DFT results

F2NaO2V (P21, No. 4), K dopant on a Na site (K_Na), 1 out of 4 / GGA-PBEsol (remark: doubtful: the cell isn't fully relaxed) / substitution energy E_sub: -0.1 eV
Nb8Ru (I4/mmm, No. 139) / PET-OMat-S (machine-learned potential) / bulk elastic modulus: 187 GPa
ordered ScP0.5As0.5 (R-3m, No. 166), neutral P-site vacancy (V_P), cell size N_atoms = 28 / r²SCAN / mean density of states in a window of roughly ±0.4 eV centred on E_F: 0.221 states/eV per atom
In7Sn2 (P-31m, No. 162), Pb dopant on a Sn site (Pb_Sn), 1 out of 6 / r²SCAN / mean density of states in a window of roughly ±0.4 eV centred on E_F: 0.456 states/eV per atom
HfS6SnTi, neutral S-site vacancy (V_S) (site 1 of 2) in a sheet, 36-atom host supercell, chemical potentials taken from the elemental phases / r²SCAN (remark: doubtful: it includes the strain energy of another functional's geometry) / formation enthalpy: 1.4 eV
NiAs-type STi, In dopant on a Ti site (In_Ti), 1 out of 18 / r2SCAN+SOC / mean density of states in a window of roughly ±0.4 eV centred on E_F: 0.590 states/eV per atom
ordered Ba0.75Ca0.25O (Pm-3m, No. 221) / rigid-ion Morse (force field) / shear modulus (VRH average): 32.70 GPa / VRH Young's modulus: 83.51 GPa / C11: 146.5 GPa / C12: 20.38 GPa / C44: 20.38 GPa / Voigt-Reuss-Hill Poisson ratio ν_VRH: 0.277
Mg2PtSiSr (I4mm, No. 107), (100) slab, t_film = 8.8 Å / SCAN+rVV10 (remark: doubtful: it includes the strain energy of another functional's geometry) / surface energy σ: 1.2 J m⁻²
AlCuPt (F-43m, No. 216), (110) slab, t_film = 4.1 Å / optB88-vdW / vacuum work function: 4.9 eV
AsSiTe2Ti2, neutral As on the Ti site (As_Ti) in a sheet, 24-atom host supercell, chemical potentials taken from the elemental phases / PET-OMAD-S (machine-learned potential) / formation enthalpy: 3.4 eV
BCrO4 (I-4, No. 82), (100) slab, t_film = 4.6 Å / PBEsol+U / E_vac − E_VBM: 7.6 eV
BaCuSn (P4/nmm, No. 129), (100) slab, t_film = 9.4 Å / LDA (remark: doubtful: it includes the strain energy of another functional's geometry) / surface energy σ: 0.9 J m⁻²
Au3In2Ni3Pd (Cm, No. 8) / HSE / V/N: 15 Å³ per atom
AlCo2 (Cmmm, No. 65), (100) slab, t_film = 6.0 Å / MEAM (force field) / surface energy σ: 2.2 J m⁻²
NiSi2Sr (R3m, No. 160), (11-20) slab, t_film = 9.7 Å / HSE03 / theoretical band-gap energy: 0.0 eV
Al6As3P2Sb (P3m1, No. 156), Sn dopant on an As site (Sn_As) (site 3 of 3), 1 out of 9 / MACE-MPA-0 (machine-learned potential) / substitution energy E_sub: 1.8 eV
LiNbO3-type MgO3Ti, Sn dopant on a Mg site (Sn_Mg), 1 out of 8 / HSE (remark: doubtful: it includes the strain energy of another functional's geometry) / substitution energy E_sub: 5.6 eV
Bi5S3SbTe6, Se dopant on a Te site (Se_Te) (site 2 of 6) in a sheet, 1 out of 12 / HSE12s (remark: doubtful) / electron affinity: 4.4 eV
AgLa2P4Pd3 (C222, No. 21), Pt dopant on a Pd site (Pt_Pd) (4-fold site), 1 out of 9 / vdW-DF2 / mean density of states in a window of roughly ±0.4 eV centred on E_F: 0.426 states/eV per atom
Ba4Ca5Se3Te6 (C2, No. 5) / r2SCAN+D4 (remark: doubtful) / conduction-band effective mass: 0.40 m₀
BaO4SiSr (P21/m, No. 11), neutral O-site vacancy (V_O) (site 1 of 3), 28-atom host supercell, chemical potentials taken from the elemental phases / HSE (remark: doubtful: it includes the strain energy of another functional's geometry) / formation enthalpy: 5.9 eV
Pb4Se2SnTe3 (Imm2, No. 44), (010) slab, t_film = 12.6 Å / HISS (remark: doubtful: the k-points may have missed a band edge, or a crossing of bands) / theoretical band-gap energy: 1.5 eV
β-F6Na2Th, neutral Na-site vacancy (V_Na), cell size N_atoms = 27 / r²SCAN / theoretical widest band gap in the vicinity of the Fermi level: 7.336 eV / theoretical ε(lowest unoccupied) − ε(highest occupied): 0.000 eV
IrSi3Y (I4mm, No. 107), (100) slab, t_film = 4.2 Å / GGA-PBEsol / mean density of states in a window of roughly ±0.2 eV centred on E_F: 0.608 states/eV per atom